[rev-vdW-DF2] the reaction cyclo[C(CH3)(NCH3)N(CH3)Si]* → SiC(CH3)(NCH3)2* on Ru(10-11) (remark: not checked against measurements; a pose with a barely broken bond is lower): reaction energy relative to isolated adsorbed species, without coadsorbate interactions = 0.65 eV
[r2SCAN+rVV10//rev-vdW-DF2] the reaction OOH* → OH* + O* on W(110) (remark: not checked against measurements): reaction energy relative to isolated adsorbed species, without coadsorbate interactions = -5.95 eV
[r2SCAN+rVV10] a-SiO2 slab with 4.1 surface OH per nm², reaction O-[C3H9Si]* + Ru(acac)3 → O-Ru(acac)2* + [C3H9Si]acac (Ru(acac)3 = tris(acetylacetonato)ruthenium) at a full inhibitor layer of (dimethylamino)trimethylsilane (bound by SiMe3(NMe2) + H* → SiC3H9* + C2H7N; 2.8 per nm²), less one molecule per cell,, supercell area of 1.45 nm² (remark: not checked against measurements; one patch of a glass that a learned potential made; the slab has a lower form): ΔE_rxn (separated reactants → adsorbed products) = 0.72 eV, E(separated products) − E(separated reactants) = 1.85 eV
[optB88-vdW//r2SCAN+rVV10] clean (110) surface of molybdenum, reaction Ru(EtCp)(NC4H4) → C11H12NRu* + H* (by C-H scission; Ru(EtCp)(NC4H4) = (ethylcyclopentadienyl)(pyrrolyl)ruthenium), supercell area of 1.12 nm² (remark: not checked against measurements): ΔE_r for forming the adsorbed products from the non-interacting reactants, with the surface annealed = -4.89 eV
[r2SCAN+rVV10//rev-vdW-DF2] cyclo[C(CHCH)CCHCHCH]* → cyclo[C(CCH)CCHCHCH]* + H* on Ir(211) (remark: not checked against measurements): reaction energy relative to isolated adsorbed species, without coadsorbate interactions = -0.49 eV
[HSE06-D3(BJ)//r2SCAN+rVV10] a-HfO2 slab with 6.7 surface OH per nm², reaction O-H* + Ru(chd)(CO)3 → O-Ru(CO)3(chd·H)* (Ru(chd)(CO)3 = tricarbonyl(1,3-cyclohexadiene)ruthenium), supercell area of 1.19 nm² (remark: not checked against measurements; includes a surface proton's move; one patch of a glass that a learned potential made): ΔE_rxn (separated reactants → adsorbed products) = 0.62 eV
[r2SCAN+rVV10] Si(111), with one H on each top Si atom, etch step (*Si)SiCl3 + Cl2(g) → *SiCl + SiCl4(g) (Cl2 breaking the last Si-Si back bond; once the site has reacted with 2 HCl), 1.15 nm² cell (remark: not checked against measurements): energy of reaction between the separated reactants and the separated products = -3.51 eV
[RPBE//rev-vdW-DF2] reaction Ti(N(CH3)2)(NH3)(Cp)* → Ti(NH3)(Cp)* + N(CH3)2* on N/Ti-terminated TiN(100) (remark: this method puts whole depositions too far uphill): reaction energy relative to isolated adsorbed species, without coadsorbate interactions = 0.57 eV
[rev-vdW-DF2] reaction of surface-bound TiI4 with one hydrogen adatom to yield TiI3 and HI, both adsorbed, on the Si-terminated (210) face of TiSi (b axis shortest, a axis longest) (remark: this method puts whole depositions too far uphill): reaction energy relative to isolated adsorbed species, without coadsorbate interactions = 1.00 eV
[RPBE//rev-vdW-DF2] the reaction CH3NCH2* → CH3NCH* + H* on Si-terminated C49-TiSi2(021) (axes a < c < b) (remark: not checked against measurements): reaction energy relative to isolated adsorbed species, without coadsorbate interactions = -0.18 eV
[rev-vdW-DF2] step with initial state cyclo[C(C)CCHCHCH]* and final state CCHCHCHCC* on Rh (111) (remark: not checked against measurements): reaction energy relative to isolated adsorbed species, without coadsorbate interactions = -0.41 eV